rev-vdW-DF2 predicts that AlH(Me-amd) on Al/Co-terminated CoAl(110) (Me-amd: N,N'-dimethylacetamidinate) has a shortest bond from adsorbate Al to surface Co of 2.36 Å, a shortest bond from adsorbate Al to surface Al of 2.82 Å, a shortest bond from adsorbate H to surface Co of 1.54 Å, a longest Al-N bond length within the adsorbate of 1.94 Å, a longest C-N bond length within the adsorbate of 1.45 Å and a Al-C bond length within the adsorbate of 2.35 Å.